| Crystal | Symmetry | System | Theory | Remark | Result |
|---|---|---|---|---|---|
| ordered Sn0.25Ge1.75C | P3m1, #156 | under uniaxial strain of +1% in the [11-20] direction | DFT-PBEsol | - | lowest zone-centre optic mode frequency (negative when imaginary) 41.61 cm-1 |
| ordered InSbTe2.5Se0.5 | Pm, #6 | - | HISS | doubtful: it includes the strain energy of another functional's geometry | energy of mixing ΔE_mix (reference states: InSbTe3 and InSbSe3, both in space group R3m) -1.045 meV atom⁻¹ |
| LaCa4Mg | P4/mmm, #123 | same cell size and shape as SrCa4Mg | DFT-r2SCAN | - | density of states within about 0.2 eV of the Fermi energy 1.512 states/eV per atom; direction-averaged Drude plasma frequency 2.978 eV; basal-plane Drude plasma energy ħω_p 3.401 eV; bare c-axis plasma frequency ω_p,c 1.866 eV; (ρλ)_avg over directions 20.72 10⁻¹⁶ Ω m²; basal-plane ρλ 16.34 10⁻¹⁶ Ω m² |
| TiPtS2Se2 | P3m1, #156 | under uniaxial strain of -3% in the [1-100] direction | r²SCAN+D3(BJ) | - | density of states within about 0.2 eV of the Fermi energy 0.105 states/eV per atom; strain energy per atom 7.530 meV atom⁻¹; uniaxial stress (tension positive) -3.784 GPa |
| Bi2OSe2 | Cmc21 | - | vdW-DF2 | - | hole effective mass (harmonic mean over directions) 0.800 mₑ |
| ordered Al2S2Te0.5Se0.5 | Cm, #8 | - | HSE06+D3(BJ) | - | volume per atom 21.0 Å³ per atom |
| CoNiGa2 | P4/mmm, #123 | - | optB88-vdW | - | total magnetic moment per atom 0.16 μ_B/atom |
| La2Ag2SiGa | P3m1, #156 | - | DFT-PBEsol | - | bulk elastic modulus 74 GPa |
| Hf2ZrIr6Pt3 | C2/m, #12 | - | DFT-PBEsol | - | lowest zone-centre optic mode frequency (negative when imaginary) 91.16 cm-1 |
| CaHSCl | P63mc, #186 | - | DD-r²SCANH | - | theoretical E_g (direct) 6.999 eV |
| TiVC2 | P3m1, #156 | same cell size and shape as TiSiC2 | DFT (LDA) | - | density of states within about 0.2 eV of the Fermi energy 0.555 states/eV per atom; mean Fermi speed 3.182 10⁵ m/s |
| Ca2N2F | C2/c, #15 | - | DFT (LDA) | - | theoretical electronic band gap 0.00 eV |